[PET-MAD, by classical dynamics] V5Co2B12 (space group Immm), element: Co, temperature: 1200, vacancies: 2 (remark: an upper limit): base-10 logarithm of the cobalt tracer diffusivity D* (or its upper bound) at 1200 K and 2% vacancies on the Co sublattice, by MD using a universal MLIP = -7.45 cm²/s